Simulation summary

C7H3O2N2Cl (space group P-1, No. 2) by r2SCAN + SOC → energy separation of the spin-split valence bands 0.00 meV, linear spin-splitting coefficient for holes 0.00 eV Å, spin splitting of the conduction band 0.00 meV, spin-splitting parameter α of the conduction band 0.00 eV Å
Y3Fe3Bi (space group P63/m, No. 176) by r²SCAN → (ρλ)_max (worst transport axis) 40.2 ×10⁻¹⁶ Ω m², spin polarization P of the electric current 15 %
RbCrCl3 (space group C2/c, No. 15) by r2SCAN+U+rVV10 → modulus of rigidity (G) 8.2 GPa, Young's modulus (Y) 21.7 GPa, Poisson coefficient 0.32, ρ 3.12 g/cm³, bulk modulus B 19.6 GPa, universal anisotropy index (5G_V/G_R + K_V/K_R − 6) 2.9
Bi16O25 (space group I-42m) by r²SCAN → Bi 6s PDOS per atom integrated over occupied states 1.7, Bi 6s-band center vs. VBM (occupied states) -8.42 eV, Bi 6p PDOS per atom integrated over occupied states 1.4, Bi 6p-band center vs. VBM (occupied states) -3.73 eV, O 2p PDOS per atom integrated over occupied states 5.0, O 2p-band center vs. VBM (occupied states) -2.63 eV